Q: What does r²SCAN give for ScTiFeSi2 in C2/m, #12?
A: The plasma frequency ωp is 1.93 eV, the rms electron group velocity at EF is 1.80 ×10⁵ m/s, the product of electrical resistivity ρ and carrier mean free path λ is 25.6 ×10⁻¹⁶ Ω m², the min. plasma freq. is 1.59 eV, the maximum plasma energy ħω_p is 2.17 eV and the resistivity–mean free path product along the best axis is 20.5 ×10⁻¹⁶ Ω m².